Simulation summary

Crystal & Symmetry & Case & Theory & Remark & Result \\
\hline
GaN & - & nearest-neighbor Ga_i–Mn_Ga pair & hybrid DFT (HSE06) & Mn_Ga–Ga_i(+2) has rearranged away from the named sites; Mn_Ga–Ga_i(+1) has rearranged away from the named sites & transition level above valence band (+2/+1) 2.63 eV; transition level below conduction band (+2/+1) 0.56 eV \\
In2MoO6 & P42/mnm & Mg_In center & r2SCAN with HSE06 band edges & further charges may be stable & transition level above valence band (0/-1) 0.74 eV; transition level below conduction band (0/-1) 1.57 eV \\
B-type Y2O3 & - & F_O center, site 4i at 0.03 0 0.66 & hybrid DFT (HSE06) & - & transition level above valence band (+1/0) 5.29 eV; transition level below conduction band (+1/0) 0.31 eV; transition level above valence band (0/-1) 5.42 eV; transition level below conduction band (0/-1) 0.19 eV \\
monoclinic HfO2 & P21/c & W on Hf's site next to Zr on Hf's site & DFT (r2SCAN) & - & transition level above valence band (+2/+1) 2.23 eV; transition level above valence band (+1/0) 2.80 eV; transition level above valence band (0/-1) 4.40 eV \\
BiCuPdSe3 & P212121 & Sn on Bi's site & r2SCAN with HSE06 band edges & - & transition level above valence band (0/-1) 0.01 eV; transition level below conduction band (0/-1) 0.99 eV \\
SrBiO2Br & Cmcm & F_O center & hybrid DFT (HSE06) & further charges may be stable & transition level above valence band (+1/-1) 3.39 eV; transition level below conduction band (+1/-1) 0.86 eV \\
K3Ge(OH)S3·H2O & P-1 & Al on Ge's site & r2SCAN with HSE06 band edges & further charges may be stable & transition level above valence band (0/-1) 1.75 eV; transition level below conduction band (0/-1) 2.52 eV \\
ScAlO3 perovskite & Pnma & interstitial O & r2SCAN with HSE06 band edges & further charges may be stable & transition level above valence band (+1/0) 1.08 eV; transition level below conduction band (+1/0) 5.49 eV; transition level above valence band (0/-2) 3.54 eV; transition level below conduction band (0/-2) 3.03 eV \\
pectolite (NaCa2Si3O8(OH)) & - & F_O center, site 2i at 0.37 0.71 0.35 & hybrid DFT (HSE06) & - & transition level above valence band (+1/-1) 5.35 eV; transition level below conduction band (+1/-1) 1.41 eV \\
CaCu2S2 & P-3m1 & Tb_Ca center & hybrid DFT (HSE06) & further charges may be stable; 4f levels left out & transition level above valence band (+1/0) 2.40 eV; transition level below conduction band (+1/0) 0.02 eV \\
rutile SnO2 & P42/mnm & Ni on Sn's site & hybrid DFT (HSE06) & - & transition level above valence band (+2/+1) 0.22 eV; transition level below conduction band (+2/+1) 2.61 eV; transition level above valence band (+1/0) 0.37 eV; transition level below conduction band (+1/0) 2.47 eV; transition level above valence band (0/-1) 1.32 eV; transition level below conduction band (0/-1) 1.52 eV \\
CuAlBr4 & No. 112 & substitutional Tm on the Cu site & DD-RSH-CAM & 4f levels left out & transition level above valence band (+2/+1) 3.19 eV; transition level below conduction band (+2/+1) 2.92 eV; transition level above valence band (+1/0) 3.44 eV; transition level below conduction band (+1/0) 2.67 eV; transition level above valence band (0/-2) 5.10 eV; transition level below conduction band (0/-2) 1.02 eV \\